DFT results

Formula	Symmetry	Functional	Elastic stiffness constant C44 [GPa]	Poisson's ratio from the Hill-averaged bulk and shear moduli
SiBiTe3	P-31m	MACE-MPA-0+D3(BJ) (machine-learned potential)	16.27	0.276